DFT results

When Co substituting for Fe in LiFeAl2O6 in C2/m (1 in 5) is calculated with DFT (r2SCAN) (remark: not the ground state; doubtful: the cell isn't fully relaxed), the substitution energy is 1.7 eV.